PBEsol ΔSCF on r2SCAN+rVV10 geometries gives a surface Ti atom (bonded to H and 8 Si, and to P of the adsorbate; level with the adsorbate-free surface's top heavy atom) beside reacted PH3 (split into PH2 (on Si and Ti) and H (on Si and Ti)) on bare (001) surface of C54-TiSi2 (adsorbed at an areal density of 0.64/nm²) (remark: its lab check passed, but had no case like this; the thin slab distorts; the surface is metastable, as it has a lower form; other products may be lower) a core-level Ti 2p3/2 binding-energy shift (relative to the substrate's own line) of 0.45 eV.
r2SCAN ΔSCF on r2SCAN+rVV10 geometries predicts that a surface Ti atom (bonded to 5 N, and to Cl of the adsorbate; 0.1 Å above the adsorbate-free surface's top heavy atom; one of 2 alike) beside the adsorbed product of the step HfCl3* → HfCl2* + Cl* (earlier: HfCl4 dissociates at its bond to Cl) on TiN(100) (clean surface) (adsorbed at an areal density of 0.86/nm²) (remark: its lab check passed, but had no case like this; the product may have lower forms) has a core-level Ti 2p3/2 binding-energy shift (relative to the substrate's own line) of 0.58 eV, an initial-state part of the Ti 2p3/2 shift (relative to the substrate's own line) of 0.64 eV and a final-state (screening) part of the Ti 2p3/2 shift (relative to the substrate's own line) of -0.06 eV.